Calculated properties

According to r2SCAN meta-GGA, BaHf4(PO4)6 (space group R-3) has an elastic stiffness constant C15 of -2.8 GPa.